Computed values

We ran SevenNet-0 (machine-learned potential) on calcium mercury indium fluoride (CaHgIn₂F₁₀) (P1̄, triclinic) and found that its volume is 16.9 Å³ per atom.
When ordered PbHg₂Se₁.₅S₁.₅ (P1, triclinic) ((001) biaxial strain, ε = +3%) is calculated with BEEF-vdW (remark: doubtful: it relaxed to a cell whose proportions differ from the given one's by over 8%), the volume is 32.9 Å³ per atom.